Relaxed structures from a DFT study of an O vacancy near the interface of orthorhombic HfO2(100) on amorphous Al2O3

They can include metastable forms and reference structures, such as a clean host or a free molecule. Learned potentials proposed many of the starting structures, and made any amorphous part.

A periodic cell (Al108Hf100O361), relaxed in HSE06:
569
Lattice="11.312 11.2991 0 -11.2096 11.2991 0 0 0 24.4026" pbc="T T T"
O -4.119 15.243 0.031
O 7.149 15.248 0.027
O -7.649 8.147 0.112
O 3.599 8.143 0.114
O -3.777 8.67 0.121
O 7.485 8.672 0.113
O -6.771 10.736 0.094
O 4.477 10.735 0.098
O -5.031 12.885 0.086
O 6.235 12.888 0.086
O 1.381 3.393 0.156
O -2.654 6.095 0.17
O 1.428 14.696 0.156
O -6.526 15.772 0.237
O 4.734 15.772 0.235
O -2.624 17.394 0.16
O -1.201 10.036 0.403
O 10.047 10.043 0.373
O -0.138 6.496 0.537
O -9.447 10.952 0.528
O -2.246 13.479 0.508
O 9.031 13.491 0.511
O -0.122 17.756 0.525
O 1.792 10.945 0.554
Hf -4.858 11.058 0.933
Hf 6.394 11.058 0.936
Hf 4.122 6.361 1.044
Hf -2.428 4.237 1.138
Hf -9.308 12.951 1.117
Hf 1.947 12.96 1.123
Hf -2.382 15.535 1.133
Hf 4.189 17.666 1.054
Hf -0.15 19.622 1.213
Hf -0.105 8.317 1.326
Hf 1.073 5.069 1.393
Hf 1.119 16.362 1.412
Hf -3.72 7.198 1.503
Hf -8.015 9.694 1.458
Hf 3.217 9.685 1.461
Hf -1.367 11.912 1.544
Hf 9.896 11.917 1.546
Hf -5.689 14.321 1.457
Hf 5.572 14.325 1.455
Hf -3.688 18.496 1.499
O -7.447 13.104 1.818
O 3.815 13.105 1.815
O -3.116 10.902 1.974
O 8.144 10.906 1.964
O -0.656 4.078 2.096
O -0.612 15.336 2.079
O 1.59 19.856 2.07
O -5.35 6.168 2.226
O 5.885 6.191 2.234
O -1.831 7.906 2.426
O -1.784 19.203 2.406
O 0.432 1.152 2.482
O 2.791 5.629 2.507
O -6.172 10.177 2.457
O 5.088 10.171 2.456
O 0.482 12.444 2.486
O -3.918 14.707 2.545
O 7.344 14.705 2.544
O 2.852 16.927 2.516
O -7.405 7.966 2.718
O 3.791 8.007 2.717
O -5.163 12.506 2.682
O 6.1 12.504 2.678
O 1.626 3.392 2.764
O -2.924 5.645 2.782
O -0.699 10.214 2.841
O 1.68 14.681 2.76
O -2.88 16.949 2.776
O -0.662 21.535 2.841
O 0.38 6.479 3.067
O -4.167 8.511 3.117
O 7.091 8.514 3.113
O -8.601 10.883 3.132
O 2.667 10.876 3.128
O 0.451 17.661 3.118
O -1.833 13.05 3.222
O 9.43 13.066 3.216
O -6.33 15.236 3.216
O 4.932 15.228 3.22
Hf -2.481 9.622 3.683
Hf 8.779 9.622 3.684
Hf -6.871 11.93 3.705
Hf 4.394 11.93 3.7
Hf -0.148 2.887 3.762
Hf -4.687 5.109 3.842
Hf 2.103 7.412 3.761
Hf -0.1 14.179 3.762
Hf -4.639 16.41 3.84
Hf 2.168 18.696 3.771
Hf 3.065 4.069 4.1
Hf -1.421 6.355 4.06
Hf -5.945 8.614 4.08
Hf 5.308 8.619 4.074
Hf 0.825 10.845 4.08
Hf -10.446 10.851 4.095
Hf -3.675 13.129 4.067
Hf 7.588 13.131 4.065
Hf 3.116 15.366 4.102
Hf -1.36 17.637 4.064
O 0.956 8.82 4.623
O -3.56 11.063 4.63
O 7.707 11.067 4.626
O -8.035 13.307 4.624
O 3.224 13.302 4.619
O 1.005 20.114 4.65
O -1.279 4.324 4.668
O -5.828 6.576 4.698
O 5.428 6.581 4.693
O -1.243 15.609 4.662
O 0.158 1.29 5.113
O 2.405 5.813 5.1
O -2.078 8.086 5.082
O -6.58 10.361 5.104
O 4.683 10.363 5.101
O 0.21 12.588 5.113
O 2.463 17.112 5.116
O -2.022 19.381 5.071
O -4.297 14.833 5.168
O 6.968 14.831 5.17
O -5.427 12.595 5.344
O 5.836 12.595 5.341
O 1.308 3.537 5.381
O -3.197 5.814 5.355
O -7.713 8.091 5.358
O 3.554 8.095 5.362
O -0.922 10.332 5.406
O 10.338 10.334 5.409
O 1.359 14.837 5.379
O -3.149 17.11 5.354
O -0.178 6.558 5.797
O -4.676 8.824 5.81
O 6.588 8.827 5.798
O 2.082 11.047 5.831
O -9.18 11.05 5.836
O -2.413 13.324 5.826
O 8.855 13.328 5.822
O -6.891 15.584 5.838
O 4.37 15.58 5.84
O -0.138 17.848 5.812
Hf -2.549 4.073 6.388
Hf 4.207 6.342 6.382
Hf -0.301 8.602 6.377
Hf -4.775 10.86 6.369
Hf 6.486 10.859 6.365
Hf -9.265 13.083 6.382
Hf 1.994 13.079 6.377
Hf -2.502 15.37 6.388
Hf 4.261 17.637 6.386
Hf -0.245 19.897 6.376
Hf 0.957 5.125 6.706
Hf -3.529 7.392 6.703
Hf -8.01 9.655 6.729
Hf 3.253 9.657 6.727
Hf -1.267 11.91 6.705
Hf 9.992 11.912 6.708
Hf -5.739 14.16 6.729
Hf 5.525 14.158 6.73
Hf 1.011 16.42 6.712
Hf -3.478 18.692 6.698
O -5.209 6.23 7.25
O 6.049 6.235 7.247
O -0.728 3.966 7.295
O 1.525 8.546 7.28
O -2.977 10.771 7.3
O 8.284 10.773 7.299
O -7.444 13 7.292
O 3.817 12.997 7.289
O -0.678 15.262 7.293
O 1.578 19.843 7.289
O 0.465 1.115 7.716
O 2.727 5.649 7.688
O -1.757 7.926 7.743
O 0.517 12.413 7.715
O -3.968 14.703 7.745
O 7.296 14.703 7.746
O 2.783 16.944 7.696
O -1.71 19.225 7.742
O -6.216 10.166 7.779
O 5.046 10.167 7.776
O 1.611 3.374 8.023
O -2.84 5.647 7.961
O -7.369 7.917 7.972
O 3.889 7.919 7.974
O -0.644 10.159 7.999
O -5.084 12.44 8.005
O 6.178 12.441 8.004
O 1.661 14.672 8.023
O -2.791 16.946 7.958
O -0.593 21.457 8
O 0.39 6.261 8.441
O 7.159 8.476 8.448
O 0.443 17.558 8.446
O -4.099 8.474 8.453
O -8.563 10.754 8.494
O 2.698 10.754 8.494
O -1.832 13.048 8.475
O 9.429 13.049 8.475
O -6.315 15.26 8.477
O 4.948 15.256 8.479
Hf -0.19 2.847 9.018
Hf -4.655 5.13 8.987
Hf 2.119 7.354 8.976
Hf -2.432 9.672 9.048
Hf 8.828 9.671 9.047
Hf -6.832 11.87 9.021
Hf 4.429 11.87 9.019
Hf -0.14 14.145 9.017
Hf -4.605 16.43 8.985
Hf 2.172 18.652 8.98
Hf 3.093 3.99 9.346
Hf -1.412 6.36 9.335
Hf -10.429 10.765 9.283
Hf 0.832 10.767 9.282
Hf 3.144 15.29 9.346
Hf -1.362 17.658 9.332
Hf -5.889 8.537 9.385
Hf 5.371 8.538 9.383
Hf -3.632 13.133 9.402
Hf 7.628 13.133 9.402
O -5.909 6.497 9.816
O 5.352 6.498 9.814
O 0.938 8.761 9.904
O -8.021 13.251 9.918
O 3.238 13.25 9.916
O 0.991 20.059 9.907
O -1.23 4.335 9.982
O -3.569 11.11 9.958
O 7.692 11.11 9.957
O -1.181 15.633 9.979
O 2.441 5.72 10.217
O 2.491 17.018 10.222
O 0.196 1.193 10.279
O 0.247 12.493 10.278
O -4.227 14.873 10.333
O 7.034 14.872 10.336
O -1.996 8.089 10.394
O -1.945 19.388 10.392
O -3.23 5.855 10.515
O -6.533 10.301 10.485
O 4.727 10.302 10.483
O -3.18 17.155 10.513
O -7.747 8.032 10.631
O 3.512 8.033 10.63
O -0.986 10.386 10.598
O 10.274 10.385 10.598
O 1.305 3.465 10.69
O -5.491 12.63 10.681
O 5.769 12.63 10.68
O 1.356 14.764 10.689
O -4.527 8.851 11.002
O 6.735 8.852 10.999
O -0.192 6.585 11.17
O -9.164 10.883 11.176
O 2.095 10.883 11.175
O -2.364 13.318 11.15
O 8.897 13.318 11.151
O -6.875 15.526 11.208
O 4.386 15.525 11.208
O -0.142 17.884 11.17
Hf -9.339 12.858 11.491
Hf 1.921 12.859 11.491
Hf -2.668 4.139 11.625
Hf 4.083 6.26 11.598
Hf -0.246 8.71 11.622
Hf -2.618 15.438 11.623
Hf 4.136 17.558 11.599
Hf -0.195 20.009 11.622
Hf -4.769 10.814 11.675
Hf 6.492 10.814 11.673
Hf 0.796 5.029 11.877
Hf -3.419 7.382 11.938
Hf 0.849 16.33 11.875
Hf -3.369 18.682 11.936
Hf -7.883 9.51 12.088
Hf 3.377 9.51 12.088
Hf -1.24 11.907 12.144
Hf 10.022 11.906 12.144
Hf -5.891 14.029 12.183
Hf 5.371 14.029 12.184
O -5.378 6.786 12.329
O 5.881 6.788 12.327
O -0.858 4.09 12.635
O -0.806 15.39 12.633
O 2.358 5.898 12.706
O -2.868 10.631 12.671
O 8.393 10.631 12.67
O -7.809 13.261 12.724
O 3.452 13.261 12.723
O 2.411 17.195 12.708
O 1.491 8.5 12.762
O 1.543 19.798 12.761
O 0.398 1.625 12.9
O 0.449 12.925 12.9
O -4.123 14.68 12.937
O 7.14 14.679 12.94
O -2.959 5.681 13.07
O -1.616 8.056 13.098
O -0.202 10.306 13.083
O -2.909 16.98 13.068
O -1.566 19.354 13.096
O -0.151 21.604 13.083
O -6.068 9.777 13.159
O 5.193 9.776 13.157
O -5.113 12.222 13.176
O 6.147 12.222 13.175
O -7.458 7.686 13.393
O 3.802 7.686 13.392
O -3.896 8.212 13.815
O 7.364 8.211 13.815
O -1.865 1.94 13.891
Al -0.332 2.954 13.923
O 1.365 3.855 13.877
Al -5.654 7.758 13.869
Al 5.605 7.761 13.867
O -8.406 10.405 13.873
O 2.854 10.406 13.872
O -1.815 13.241 13.889
Al -0.282 14.254 13.921
O 1.417 15.151 13.879
Al 2.102 7.135 14.016
Al -2.615 9.473 14.048
Al 8.645 9.472 14.047
Al 2.154 18.434 14.016
O -6.803 15.069 14.107
O 4.458 15.069 14.108
Al 2.883 2.877 14.154
Al 1.185 9.879 14.166
Al 2.935 14.175 14.154
Al 1.238 21.178 14.165
Al -3.32 14.01 14.334
Al 7.944 14.011 14.336
O 0.317 6.341 14.429
O 0.368 17.639 14.428
Al -3.598 5.72 14.714
Al -1.116 7.328 14.707
Al -3.55 17.02 14.71
Al -1.065 18.626 14.705
O -5.349 6.054 14.779
O 5.909 6.056 14.776
Al -4.836 11.63 14.801
Al 6.425 11.632 14.801
Al -7.064 9.915 14.976
Al 4.196 9.917 14.976
Al 4.462 5.139 15.174
O -3.505 10.516 15.235
O 7.755 10.516 15.232
Al 4.514 16.437 15.176
O 2.752 5.791 15.329
O 1.576 8.393 15.264
O 2.803 17.089 15.329
O 1.627 19.691 15.262
O -3.196 4.122 15.395
Al 0.971 4.94 15.374
O -1.261 9.02 15.372
O -3.148 15.422 15.389
Al 1.023 16.238 15.373
O -1.211 20.318 15.37
O -6.018 8.489 15.462
O 5.24 8.491 15.461
O -4.247 13.108 15.473
O 7.013 13.11 15.472
O -8.874 13.398 15.529
O 2.394 13.392 15.529
O -0.489 3.846 15.563
O -10.492 10.941 15.606
O 0.768 10.941 15.609
O -0.44 15.147 15.56
O -2.362 6.571 15.709
O -2.312 17.869 15.707
O -6.212 11.282 15.777
O 5.049 11.284 15.776
O -8.041 9.912 16.496
O 3.218 9.917 16.496
Al -9.55 12.194 16.486
Al 1.718 12.19 16.487
Al -1.919 3.977 16.633
Al -0.286 9.925 16.564
Al -1.872 15.28 16.626
Al -0.237 21.226 16.56
O 4.428 4.861 16.927
Al 2.204 8.611 16.921
Al -3.082 10.266 16.929
Al 8.177 10.267 16.927
O 4.48 16.159 16.929
Al 2.255 19.908 16.919
Al -5.167 8.111 16.966
Al 6.09 8.112 16.965
O 1.159 5.219 17.197
Al -3.912 13.283 17.165
Al 7.348 13.284 17.164
O -2.163 13.621 17.245
O 1.21 16.513 17.196
O -2.216 2.319 17.253
O -3.433 8.595 17.296
O 7.825 8.595 17.294
Al 2.912 5.643 17.45
O -4.635 6.433 17.408
O -1.483 10.862 17.425
O 9.775 10.859 17.423
O -4.587 17.733 17.404
Al -6.928 10.96 17.463
Al 4.334 10.962 17.464
Al 2.963 16.939 17.451
Al -2.731 6.858 17.644
Al -2.684 18.155 17.638
O 0.473 1.379 17.729
O 3.088 7.362 17.743
O -3.933 11.596 17.742
O 7.32 11.595 17.735
O 0.531 12.679 17.729
O 3.136 18.657 17.743
O 0.721 9.143 17.792
O -8.417 11.948 17.834
O 2.846 11.947 17.84
O 0.77 20.44 17.786
O -5.935 9.381 17.892
O 5.324 9.384 17.893
O -4.791 14.503 17.901
O 6.47 14.502 17.907
Al -5.295 16.14 17.89
Al 5.967 16.141 17.892
O -2.298 5.062 17.968
O -2.255 16.359 17.966
Al -1.188 1.197 18.183
O -0.972 7.141 18.237
Al -1.132 12.502 18.168
O -0.924 18.434 18.233
Al 0.212 5.84 18.571
Al 0.263 17.133 18.57
O -6.174 11.562 18.998
O 5.087 11.568 19
Al -9.566 12.388 19.148
Al 1.693 12.383 19.154
O 3.095 5.333 19.271
Al 0.046 8.319 19.294
O 3.142 16.63 19.274
Al 0.094 19.615 19.281
O 1.213 6.984 19.468
Al -4.335 11.395 19.455
Al 6.924 11.401 19.451
O 1.259 18.279 19.466
Al -6.286 9.212 19.581
Al 4.976 9.214 19.582
O -1.12 2.102 19.749
O 1.659 2.841 19.717
O -3.306 6.79 19.71
Al 3.048 7.228 19.733
O -1.074 13.389 19.742
O 1.708 14.135 19.725
O -5.383 16.236 19.653
O 5.877 16.238 19.654
O -3.26 18.088 19.704
Al 3.097 18.525 19.733
O -0.454 4.728 19.761
O -6.295 7.47 19.846
O 4.969 7.473 19.844
O -8.061 9.179 19.812
O 3.201 9.182 19.822
O -0.408 16.018 19.755
Al -2.261 5.131 19.946
Al -2.212 16.426 19.938
O -10.731 11.15 19.956
O 0.529 11.141 19.962
O 8.774 11.468 20.022
O -1.468 8.877 20.126
O -2.497 11.456 20.054
O -1.421 20.174 20.12
Al 3.034 3.872 20.212
Al 3.081 15.172 20.221
O -3.182 3.691 20.299
Al -4.981 6.454 20.325
Al 6.277 6.451 20.324
O -4.861 9.965 20.34
O 6.4 9.972 20.341
O -4.451 12.922 20.347
O -6.785 14.125 20.292
O 4.473 14.126 20.294
O -3.128 14.986 20.301
Al 0.072 3.19 20.389
Al -6.774 12.375 20.428
Al 4.48 12.376 20.428
O 6.814 12.921 20.356
Al 0.116 14.481 20.387
Al -4.971 14.672 20.436
Al 6.288 14.673 20.434
O -8.46 11.857 20.498
O 2.797 11.854 20.506
Al 10.211 10.557 20.645
Al -2.661 13.258 20.625
Al 8.604 13.267 20.625
Al -9.213 10.213 20.73
Al 2.043 10.21 20.741
Al -1.05 10.555 20.663
O 0.823 8.908 20.986
O 0.87 20.214 20.958
Al -2.382 7.677 21.141
Al -2.341 18.973 21.127
O -1.982 5.97 21.562
O -1.93 17.274 21.552
O 3.031 7.151 21.783
O 3.074 18.451 21.788
O 2.503 4.276 21.906
O 2.552 15.576 21.917
O -3.546 8.697 22.038
O 7.714 8.691 22.029
O -6.215 11.599 21.951
O 5.034 11.602 21.953
O 0.205 2.75 22.097
O -4.87 6.246 22.061
Al -4.937 10.251 22.091
Al 6.306 10.26 22.09
O 0.248 14.043 22.096
O -4.818 17.543 22.06
O -5.035 14.817 22.254
O 6.222 14.819 22.253
O 0.47 6.334 22.442
Al 0.284 8.092 22.434
O -8.492 10.071 22.405
O 2.758 10.067 22.42
O -0.98 10.527 22.417
O 10.259 10.541 22.396
O -2.523 13.359 22.395
O 8.743 13.37 22.397
O 0.517 17.627 22.434
Al 0.328 19.383 22.393
O -5.985 8.869 22.544
O 5.274 8.869 22.544
Al 2.128 5.88 22.616
Al 2.176 17.181 22.633
Al -7.683 8.525 22.789
Al 3.578 8.523 22.789
Al 1.78 2.971 22.89
O -1.433 7.965 22.868
Al 1.821 14.267 22.892
O -1.381 19.265 22.885
Al -4.698 7.759 23.102
Al 6.563 7.758 23.099
Al -7.569 11.443 23.093
Al 3.684 11.443 23.097
Al -1.236 6.001 23.288
Al -3.986 13.787 23.345
Al 7.272 13.793 23.34
Al -1.193 17.287 23.281
Al -1.117 2.475 23.412
Al -2.43 9.542 23.418
Al 8.814 9.557 23.387
O -3.85 10.838 23.394
O 7.4 10.841 23.382
O -8.484 12.9 23.391
O 2.762 12.893 23.399
Al -1.074 13.763 23.411
Al -5.185 16.27 23.385
Al 6.076 16.273 23.385
O -1.235 4.228 23.785
Al 0.26 10.634 23.827
O -1.211 15.515 23.77
O 0.869 20.205 23.818
Al 0.314 21.946 23.793
O 0.823 8.882 23.89
O -0.144 1.102 24.211
O -0.094 12.402 24.219
O 2.437 5.798 24.335
O -5.365 6.66 24.315
O 5.888 6.662 24.313
O 2.477 17.116 24.358
